Q: What does DFT (r2SCAN) give for LiMn2SbN in P4/mmm?
A: The net moment is 0.00 μB/atom.

Q: What does DFT (r2SCAN) give for Ti₃VN₄ in Cmmm?
A: The volume is 9.4 Å³/atom.

Q: What does hybrid DFT (HSE06) give for CuOsO₃ in R3̄c?
A: The calculated band gap is 0.89 eV.

Q: What does r2SCAN+rVV10 give for Ga2O2(SeO3) in P-1?
A: The calculated band gap is 4.01 eV.

Q: What does r2SCAN+rVV10 give for the KHgSn(110) surface in C2/m?
A: The work function is 3.14 eV.

Task: estimate the r2SCAN+rVV10 result for the rhombohedral AgBiSe₂(101̄4) surface in R3̄m.
Answer: surface energy 0.47 J/m2

Q: What does DFT (r2SCAN) give for AlF₃ in R3m?
A: The density is 2.64 g/cm³ and the cohesive energy is 5.18 eV/atom.
In experiments on AlF3 (R-3c), the density is 3.07 g/cm³ (288 to 298 K) and the cohesive energy is 5.35 eV per atom (heats of formation).

Task: estimate the r2SCAN+rVV10 result for SnMo2O7 in P21/c.
Answer: energy of formation -2.05 eV/atom

Q: What does r2SCAN+U give for PrCuO₃ in Pnma (no spin)?
A: The volume is 12.5 Å³/atom.

Q: What does r2SCAN+U+rVV10 give for CrRuSbO₇ in Pc?
A: The net moment is 0.26 μB/atom.

Q: What does r2SCAN+U give for β-CrO(OH) in Pmn2₁?
A: The shear modulus is 115 GPa and the Young's modulus is 286 GPa.

Q: What does DFT (r2SCAN) give for Mg₄ScPS₄ in I4/m?
A: The shear modulus is 57 GPa and the Young's modulus is 139 GPa.

Task: estimate the r2SCAN+rVV10 result for FeTa₂Te₆ in C2/m.
Answer: largest atomic moment 2.96 μB, magnetisation 0.12 T, size of the spin polarisation at Fermi level 23 % and lead of parallel spins over the best other order 18 meV per magnetic atom

Q: What does DFT (r2SCAN) give for Y₄MoFe₇Si₈ in C2?
A: The largest atomic moment is 2.64 μB, the magnetisation is 0.65 T, the size of the spin polarisation at Fermi level is 12 % and the lead of parallel spins over the best other order is 29 meV per magnetic atom.

Task: estimate the DFT (r2SCAN) result for CaTiRhAgBi₃ in Pmm2.
Answer: calculated band gap 0.00 eV

Q: What does hybrid DFT (HSE06) give for ScGeS3 in R-3?
A: The calculated least direct gap is 2.11 eV.